Crystal & Space group & System & Functional & Theoretical band gap [eV] \\
\hline
Hf4ZnInC2 & #187 & (11-20) surface, 6.5 Å thick layer & HSE06 & 0.00 \\